Calculated properties

crystal  space group  case  theory  remark  result
Pca2_1 Hf0.5Zr0.5O2(111) ferroelectric capacitor with Ir(111) electrodes under short-circuit boundary conditions  -  6 cation planes thick, ordered alloy, fcc Ir strained to fit the film, abrupt single-domain model, polarization counted from cubic fluorite, with 1 O added for each outermost cation at its top interface, at the top electrode  LDA on r2SCAN+rVV10 geometries  the same calculation in r2SCAN+rVV10 missed its lab check; includes any change in the interface's bonding  switching-induced shift of the electron injection barrier (P away from minus toward the electrode) 0.09 eV
Ni3Al (trinickel aluminide)  No. 221  L12, pulled along [110], free to relax laterally and in shear  DFT (r2SCAN)  the same calculation in PBEsol missed its lab check  ideal tensile strength (first maximum of the true stress) 12.1 GPa